First-principles data

Task: estimate the hybrid DFT (HSE06) result for Ba3Y4O9 [R3].
Answer: enthalpy of formation -3.29 eV per atom

Task: estimate the r2SCAN+rVV10 result for HfSnSe4 [P2/m].
Answer: enthalpy of formation -0.94 eV per atom

Task: estimate the DFT (r2SCAN) result for NbSiO [Cmcm].
Answer: enthalpy of formation -1.14 eV per atom

Q: What does DFT (r2SCAN) give for Cu3MoAsSe3 [R3m]?
A: The enthalpy of formation is -0.33 eV per atom.

Q: What does DFT (r2SCAN) give for ordered NiGe0.5Si1.5 [P-4m2]?
A: The enthalpy of formation is -0.27 eV per atom.

Task: estimate the r2SCAN+rVV10 result for CaBeSi2S6 [P1].
Answer: enthalpy of formation -1.12 eV per atom

Task: estimate the r2SCAN+rVV10 result for Ac3AuSiSe7 [P63].
Answer: enthalpy of formation -1.71 eV per atom

Q: What does DFT (r2SCAN) give for La2O3 [P-4m2]?
A: The enthalpy of formation is -3.52 eV per atom.
When La2O3 (P-3m1) is measured, the formation enthalpy is -1797 kJ/mol.

Q: What does r2SCAN+rVV10 give for Zn3Ga10As4Te12 [P-43n]?
A: The enthalpy of formation is -0.43 eV per atom.

Q: What does HSE06+D3 give for GaTeCl [Pca21]?
A: The enthalpy of formation is -0.81 eV per atom.

Q: What does DFT (r2SCAN) give for W2OsN [P63/mmc]?
A: The enthalpy of formation is -0.28 eV per atom.

Q: What does hybrid DFT (HSE06) give for ordered In1.5Al0.5S3 [I41/amd]?
A: The enthalpy of formation is -0.78 eV per atom.

Q: What does hybrid DFT (HSE06) give for LiScO2 [I41/amd]?
A: The enthalpy of formation is -3.13 eV per atom.

Task: estimate the r2SCAN+rVV10 result for Cu3Ga5As2Te6 [I-43m].
Answer: enthalpy of formation -0.34 eV per atom

Task: estimate the DFT (r2SCAN) result for Si5C4 [P-4m2].
Answer: enthalpy of formation -0.17 eV per atom

Task: estimate the r2SCAN+rVV10 result for LaO [P3m1].
Answer: enthalpy of formation -3.01 eV per atom

Q: What does DFT (PBEsol) give for Sc3V7C8 [I4/m]?
A: The enthalpy of formation is -0.61 eV per atom.

Task: estimate the DFT (r2SCAN) result for V4AlC3 MAX phase [P63/mmc].
Answer: enthalpy of formation -0.61 eV per atom

Task: estimate the DFT (r2SCAN) result for Al4O3N2 [Cc].
Answer: enthalpy of formation -2.46 eV per atom

Task: estimate the DFT (r2SCAN) result for BiAlSn6O16 [P2].
Answer: enthalpy of formation -1.84 eV per atom

Q: What does DFT (r2SCAN) give for Fe2Si [P-3m1]?
A: The enthalpy of formation is -0.19 eV per atom.
Measurements on Fe2Si (phase not stated) find a formation enthalpy of -77.9 kJ/mol, or -0.269 eV/atom.

Task: estimate the r2SCAN+rVV10 result for NaAlSnP2 [R3m].
Answer: enthalpy of formation -0.51 eV per atom

Q: What does DFT (r2SCAN) give for La5Si4 [P6/mmm]?
A: The enthalpy of formation is -0.74 eV per atom.

Task: estimate the r2SCAN+rVV10 result for ZnAlSbTe [I212121].
Answer: enthalpy of formation -0.34 eV per atom